First-principles data

r2SCAN+U run on Ba3Cr2O6 (R-3c) finished: m*_DOS (electrons) = 6.2 m_0, conduction-band effective DOS at 300 K = 3.9e+20 cm⁻³, energy separation to the next conduction band of the same spin = 0.00 eV, E_CBM(opposite spin) − E_CBM = 0.49 eV, effective mass of a hole (m*h) = 8.6 m_0, mdh* = 15 m_0
r2SCAN+U run on NiO10P2V2 (P2_1/c) finished: m*_DOS (electrons) = 15 m_0, conduction-band effective DOS at 300 K = 1.5e+21 cm⁻³, energy separation to the next conduction band of the same spin = 0.00 eV, effective mass of a hole (m*h) = 47 m_0, mdh* = 19 m_0, valence band effective density of states Nv at 300 K = 2.1e+21 cm⁻³
r2SCAN+rVV10 run on TlGdMnSe3 (Cmcm) finished: m*_DOS (electrons) = 6.0 m_0, conduction-band effective DOS at 300 K = 3.7e+20 cm⁻³, energy separation to the next conduction band of the same spin = 0.00 eV, effective mass of a hole (m*h) = 1.0 m_0, mdh* = 1.9 m_0, valence band effective density of states Nv at 300 K = 6.4e+19 cm⁻³
r2SCAN+rVV10 run on Br6KLiRu (P312) finished: m*_DOS (electrons) = 9.7 m_0, conduction-band effective DOS at 300 K = 7.6e+20 cm⁻³, energy separation to the next conduction band of the same spin = 0.00 eV, effective mass of a hole (m*h) = 4.7 m_0, mdh* = 5.3 m_0, valence band effective density of states Nv at 300 K = 3.1e+20 cm⁻³
r2SCAN run on CrCm2O6 (C2/c) finished: m*_DOS (electrons) = 5.9 m_0, conduction-band effective DOS at 300 K = 3.6e+20 cm⁻³, energy separation to the next conduction band of the same spin = 0.00 eV, effective mass of a hole (m*h) = 5.4 m_0, mdh* = 6.3 m_0, valence band effective density of states Nv at 300 K = 4e+20 cm⁻³
r2SCAN+rVV10 run on Po2RbY (R-3m) finished: m*_DOS (electrons) = 1.4 m_0, conduction-band effective DOS at 300 K = 4.2e+19 cm⁻³, energy separation between the two lowest conduction bands = 1.64 eV, effective mass of a hole (m*h) = 0.46 m_0, mdh* = 0.91 m_0, valence band effective density of states Nv at 300 K = 2.2e+19 cm⁻³
r2SCAN run on FrO6SbU (Imma) finished: m*_DOS (electrons) = 19 m_0, conduction-band effective DOS at 300 K = 2.1e+21 cm⁻³, energy separation between the two lowest conduction bands = 0.00 eV, effective mass of a hole (m*h) = 1.7 m_0, mdh* = 1.6 m_0, valence band effective density of states Nv at 300 K = 4.9e+19 cm⁻³
r2SCAN run on CuO8V3 (P-1) finished: m*_DOS (electrons) = 3.0 m_0, conduction-band effective DOS at 300 K = 1.3e+20 cm⁻³, energy separation to the next conduction band of the same spin = 0.08 eV, E_CBM(opposite spin) − E_CBM = 0.44 eV, effective mass of a hole (m*h) = 2.9 m_0, mdh* = 2.9 m_0
r2SCAN run on RbAcPdO3 (C2/m) finished: m*_DOS (electrons) = 1.5 m_0, conduction-band effective DOS at 300 K = 4.8e+19 cm⁻³, energy separation between the two lowest conduction bands = 0.10 eV, effective mass of a hole (m*h) = 3.2 m_0, mdh* = 6.0 m_0, valence band effective density of states Nv at 300 K = 3.7e+20 cm⁻³
r2SCAN run on Hf2N2O (P1) finished: m*_DOS (electrons) = 0.71 m_0, conduction-band effective DOS at 300 K = 1.5e+19 cm⁻³, energy separation between the two lowest conduction bands = 0.54 eV, effective mass of a hole (m*h) = 2.1 m_0, mdh* = 3.9 m_0, valence band effective density of states Nv at 300 K = 2e+20 cm⁻³
r2SCAN+U run on Ni2O6SbSc (R3) finished: m*_DOS (electrons) = 0.40 m_0, conduction-band effective DOS at 300 K = 6.2e+18 cm⁻³, energy separation to the next conduction band of the same spin = 0.63 eV, E_CBM(opposite spin) − E_CBM = 0.02 eV, effective mass of a hole (m*h) = 6.1 m_0, mdh* = 15 m_0
r2SCAN+U+rVV10 run on Cl5CsIn2Mn (I4/mcm) finished: m*_DOS (electrons) = 0.79 m_0, conduction-band effective DOS at 300 K = 1.7e+19 cm⁻³, energy separation to the next conduction band of the same spin = 0.28 eV, effective mass of a hole (m*h) = 0.90 m_0, mdh* = 3.0 m_0, valence band effective density of states Nv at 300 K = 1.3e+20 cm⁻³
r2SCAN+U run on LiNa4O8V3 (C2/m) finished: m*_DOS (electrons) = 14 m_0, conduction-band effective DOS at 300 K = 1.3e+21 cm⁻³, energy separation to the next conduction band of the same spin = 0.12 eV, effective mass of a hole (m*h) = 3.3 m_0, mdh* = 5.1 m_0, valence band effective density of states Nv at 300 K = 2.9e+20 cm⁻³
r2SCAN+rVV10 run on AgBr6Fr2La (Fm-3m) finished: m*_DOS (electrons) = 27 m_0, conduction-band effective DOS at 300 K = 3.6e+21 cm⁻³, energy separation between the two lowest conduction bands = 0.01 eV, effective mass of a hole (m*h) = 0.86 m_0, mdh* = 7.3 m_0, valence band effective density of states Nv at 300 K = 4.9e+20 cm⁻³
r2SCAN run on GeInKO4 (P2_1/m) finished: m*_DOS (electrons) = 0.40 m_0, conduction-band effective DOS at 300 K = 6.4e+18 cm⁻³, energy separation between the two lowest conduction bands = 2.98 eV, effective mass of a hole (m*h) = 2.3 m_0, mdh* = 5.5 m_0, valence band effective density of states Nv at 300 K = 3.2e+20 cm⁻³
r2SCAN run on CeLi2PmSe4 (P2/m) finished: m*_DOS (electrons) = 0.85 m_0, conduction-band effective DOS at 300 K = 2e+19 cm⁻³, energy separation to the next conduction band of the same spin = 0.03 eV, mdh* = 29 m_0, valence band effective density of states Nv at 300 K = 3.9e+21 cm⁻³, splitting between the top valence band and the next same-spin band = 1.29 eV
r2SCAN run on Ca6MnN5 (P63/mcm) finished: m*_DOS (electrons) = 4.6 m_0, conduction-band effective DOS at 300 K = 2.5e+20 cm⁻³, energy separation to the next conduction band of the same spin = 0.00 eV, effective mass of a hole (m*h) = 30 m_0, mdh* = 13 m_0, valence band effective density of states Nv at 300 K = 1.2e+21 cm⁻³
r2SCAN run on Ag3Br2F6Os (C2/m) finished: m*_DOS (electrons) = 23 m_0, conduction-band effective DOS at 300 K = 2.8e+21 cm⁻³, energy separation to the next conduction band of the same spin = 0.00 eV, effective mass of a hole (m*h) = 1.6 m_0, mdh* = 2.2 m_0, valence band effective density of states Nv at 300 K = 8e+19 cm⁻³
r2SCAN+U run on CsV3[BP2O8(OH)2]2·2H2O (C2/m) finished: m*_DOS (electrons) = 9.6 m_0, conduction-band effective DOS at 300 K = 7.5e+20 cm⁻³, energy separation to the next conduction band of the same spin = 0.27 eV, E_CBM(opposite spin) − E_CBM = 1.28 eV, effective mass of a hole (m*h) = 9.2 m_0, mdh* = 7.9 m_0
r2SCAN+U run on Br2Cl2Li2V (Cmmm) finished: m*_DOS (electrons) = 8.7 m_0, conduction-band effective DOS at 300 K = 6.5e+20 cm⁻³, energy separation to the next conduction band of the same spin = 0.13 eV, effective mass of a hole (m*h) = 9.7 m_0, mdh* = 20 m_0, valence band effective density of states Nv at 300 K = 2.2e+21 cm⁻³
r2SCAN run on Li2Na4O5Sn (I4mm) finished: m*_DOS (electrons) = 0.44 m_0, conduction-band effective DOS at 300 K = 7.4e+18 cm⁻³, energy separation between the two lowest conduction bands = 3.63 eV, effective mass of a hole (m*h) = 3.2 m_0, mdh* = 3.4 m_0, valence band effective density of states Nv at 300 K = 1.5e+20 cm⁻³
r2SCAN+rVV10 run on Tl2PbHgCl4 (C2/m) finished: m*_DOS (electrons) = 0.64 m_0, conduction-band effective DOS at 300 K = 1.3e+19 cm⁻³, energy separation between the two lowest conduction bands = 1.05 eV, effective mass of a hole (m*h) = 0.55 m_0, mdh* = 0.57 m_0, valence band effective density of states Nv at 300 K = 1.1e+19 cm⁻³
r2SCAN+rVV10 run on Fr2PuO3 (Cmc21) finished: m*_DOS (electrons) = 20 m_0, conduction-band effective DOS at 300 K = 2.2e+21 cm⁻³, energy separation to the next conduction band of the same spin = 0.19 eV, effective mass of a hole (m*h) = 4.7 m_0, mdh* = 11 m_0, valence band effective density of states Nv at 300 K = 9.3e+20 cm⁻³
r2SCAN+U run on AgCl8Na2U (P2/m) finished: m*_DOS (electrons) = 18 m_0, conduction-band effective DOS at 300 K = 1.9e+21 cm⁻³, energy separation to the next conduction band of the same spin = 0.00 eV, effective mass of a hole (m*h) = 2.7 m_0, mdh* = 5.0 m_0, valence band effective density of states Nv at 300 K = 2.8e+20 cm⁻³